Simulation summary

Task: estimate the HSE06 on r2SCAN geometries result for an O atom (bonded to 1 In and 3 Zn; 3.70 Å from the defect) at an O vacancy holding one H (charge -1; as H on metal; the missing O was bonded to 2 In and 1 Ga; nearest metals In at 1.9 Å, Ga at 1.9 Å, In at 2.1 Å, Zn at 3.9 Å and Zn at 3.9 Å) in reduced-density amorphous InGaZnO₄ (ρ = 5.53 g cm⁻³) (remark: such values missed their lab check; a learned potential made the glass; metals trap two of the electrons, and in HSE06 such forms are almost never as stable as charge +1).
Answer: quadrupole coupling C_Q of ¹⁷O 2.31 MHz